crystal, case, method, result
antipolar orthorhombic (Pbca) ZrO2 with Se on 6.25% of the anion sites, "Zr32O60Se4 supercell, zero stress", r2SCAN+rVV10, unit-cell volume per cation site 35.32 Å3
polar orthorhombic (Pca21) ZrO2 with Ge on 3.12% of the cation sites and Ce on 3.12% of the cation sites, "stress-free, one quasi-random Zr30GeCeO64 cell, uniform polarization reversal with the polar and spacer layers swapping roles", r2SCAN+rVV10, transition-state cell volume normalised by the number of cation sites 34.13 Å3; calculated E_gap (at the transition state) 2.55 eV